Simulation summary

monoclinic Na2Cu2P2O7F2 (C2/c, no. 15) by r²SCAN shifted to the HSE06 gap -> direct absorption edge (α = 1 μm⁻¹) 4.47 eV, calculated offset of the absorption onset above the band gap 0.00 eV, direct absorption edge (α = 10 μm⁻¹) 4.54 eV, absorption coefficient at 589 nm from direct transitions 0.00 per μm, maximum theoretical PV efficiency for a 0.5-micrometer-thick absorber (direct absorption only) 0.0 %
orthorhombic Ag3Ho2CsTe5 (Cmcm, no. 63) by r²SCAN+rVV10 -> mean atoms-in-molecules (AIM) charge on Cs 0.77 e, mean atoms-in-molecules (AIM) charge on Ag 0.12 e, mean atoms-in-molecules (AIM) charge on Ho 1.79 e, mean atoms-in-molecules (AIM) charge on Te -0.94 e
Fe3Co4 (R3m) by r2SCAN -> average volume per atom 11.3 Å³/atom
monoclinic V3Ba2O9 (P2_1, no. 4) by r²SCAN+U -> electron mass parallel to the b-axis 1.4 m_0
tetragonal YGdO2Br2 (P4mm, no. 99) by r²SCAN+rVV10 -> m*_DOS (electrons) 26 m_0, CB effective density of states at 300 K 3.3e+21 per cm³, spacing of the two lowest conduction bands in the spin channel of the CBM 0.00 eV, hole effective mass mh* 1.8 m_0, m*_DOS,h 1.9 m_0, NV (300 K) 6.5e+19 per cm³
SrMg2I6 (C2/m) by r²SCAN+rVV10 shifted to the HSE06 gap -> zero-frequency electronic refractive index 1.99, high-frequency dielectric constant 3.95, index of refraction at 589 nm 2.05, long-wavelength birefringence 0.034, birefringence at 589 nm 0.039, reciprocal dispersive power 23
monoclinic CuZnS2O8 (C2/m, no. 12) by r2SCAN -> separation of the two highest valence bands in the VBM spin channel 0.35 eV
tetragonal Ga5CuS8 (P-42m, no. 111) by r²SCAN shifted to the HSE06 gap -> no(589 nm) 2.53, refractive index at 589 nm for light polarized along c 2.63
Tb3Co2Ge4 (C2/m) by r2SCAN -> average volume per atom 18.9 Å³/atom
orthorhombic Sn2AlSr2 (Ibam, no. 72) by r2SCAN -> Al 3p electron count per atom (filled states) 2.2, aluminum 3p band centre (filled states only, Fermi level at zero) -3.54 eV, Sn 5s electron count per atom (filled states) 1.5, tin 5s band centre (filled states only, Fermi level at zero) -6.82 eV, Sn 5p electron count per atom (filled states) 3.6, tin 5p band centre (filled states only, Fermi level at zero) -1.53 eV
monoclinic Pt3IrNi4 (C2/m, no. 12) by r2SCAN -> calculated Eg (with SOC) 0.00 eV
cubic InCuFr2Cl6 (Fm-3m, no. 225) by r²SCAN+rVV10 -> formation energy -1.68 eV per atom
La2O2(CO3) (C2/c) by r²SCAN + spin-orbit coupling -> spin-splitting energy ΔE (VB) 0.00 meV, valence-band spin-splitting strength αv 0.00 eV Å, spin-orbit-induced spin splitting in the conduction band 0.00 meV, CB spin-splitting coefficient α 0.00 eV Å
cubic TlNaFr2Cl6 (Fm-3m, no. 225) by r²SCAN+rVV10 -> average volume per atom 30.1 Å³/atom
monoclinic C6H10N4 (P2_1/c, no. 14) by r²SCAN+rVV10 -> average Bader volume of C 8.9 Å^3, average Bader volume of H 3.7 Å^3, average Bader volume of N 14.8 Å^3
K3Cu2PdBr9 (P-3m1) by r²SCAN+U+rVV10 -> real part of the relative permittivity at 633 nm -2.0, dielectric loss factor ε″ at 633 nm wavelength 3.2
monoclinic Ba2TeSe5 (Cm, no. 8) by r²SCAN+rVV10 -> Se 4p electron count per atom (filled states) 4.7, VBM-referenced center of mass of the occupied Se 4p partial DOS -2.64 eV
orthorhombic Cs2HPO3 (Pnma, no. 62) by r2SCAN -> shortest H–P distance 1.44 Å, shortest P–O distance 1.52 Å, shortest Cs–O distance 3.02 Å
hexagonal Sn2Pd6Sb (P-62m, no. 189) by r2SCAN -> real part of the relative permittivity at 633 nm -5.1, dielectric loss factor ε″ at 633 nm wavelength 20
hexagonal CoYP (P6_3/mmc, no. 194) by r²SCAN + spin-orbit coupling -> magnetocrystalline anisotropy K -0.64 MJ/m³, magnetocrystalline anisotropy energy -0.20 meV per magnetic atom, μ₀M_spin 0.13 T
tetragonal Ga4PdIr3 (P4/mmm, no. 123) by r2SCAN -> electronic DOS at the Fermi energy 0.39 per eV per atom
cubic Bi3Ti4 (I-43d, no. 220) by r2SCAN -> electronic DOS at the Fermi energy 0.53 per eV per atom
monoclinic Fr2SbF8 (C2/m, no. 12) by r2SCAN -> mean atoms-in-molecules (AIM) charge on Fr 0.97 e, mean atoms-in-molecules (AIM) charge on Sb 3.40 e, mean atoms-in-molecules (AIM) charge on F -0.67 e
Cr2As (P-62m) by r2SCAN -> product of resistivity and electron mean free path along the least favourable axis 55.3 ×10⁻¹⁶ Ω m², current spin polarization -41 %
monoclinic SnIn2Se4 (C2/m, no. 12) by r²SCAN+rVV10 -> elastic tensor component C11 67.7 GPa, elastic tensor component C12 36.0 GPa, elastic tensor component C13 31.5 GPa, elastic tensor component C22 82.0 GPa, elastic tensor component C23 23.6 GPa, elastic tensor component C33 92.8 GPa
orthorhombic NpTlLiSe3 (Cmcm, no. 63) by HSE06 -> calculated direct band gap 1.90 eV
trigonal CrMnKF6 (P-31c, no. 163) by r²SCAN+U -> mean atoms-in-molecules (AIM) charge on K 0.92 e, mean atoms-in-molecules (AIM) charge on Mn 1.65 e, mean atoms-in-molecules (AIM) charge on Cr 2.05 e, mean atoms-in-molecules (AIM) charge on F -0.77 e
trigonal Cu2DyGdO4 (P-3m1, no. 164) by r²SCAN shifted to the HSE06 gap -> zero-frequency electronic refractive index 2.08, high-frequency dielectric constant 4.33, index of refraction at 589 nm 2.17, long-wavelength birefringence 0.140, birefringence at 589 nm 0.180, reciprocal dispersive power 16
Y6RhPd2 (P21/c) by r2SCAN -> EFG Vzz (Rh) 2.07 ×10²¹ V/m², EFG asymmetry (Rh) 0.85, EFG Vzz (Pd) -9.54 ×10²¹ V/m², EFG asymmetry (Pd) 0.65, abs(CQ) for Pd 152 MHz, highest Pd NQR frequency 42.7 MHz
GdYCu2O2S2 (P4mm) by r2SCAN -> largest sphere-integrated spin magnetic moment 6.84 Bohr magnetons
tetragonal BiAlPt2Hf2 (I-42d, no. 122) by r²SCAN shifted to the HSE06 gap -> calculated offset of the absorption onset above the band gap 0.48 eV, direct absorption edge (α = 10 μm⁻¹) 1.82 eV, absorption coefficient at 589 nm from direct transitions 17 per μm, maximum theoretical PV efficiency for a 0.5-micrometer-thick absorber (direct absorption only) 19.8 %
monoclinic Ag2Mg3As3O12 (C2/c, no. 15) by r2SCAN -> energy above the convex hull 0.0 meV per atom, cohesive energy 4.43 eV per atom, D_calc 4.72 g/cm^3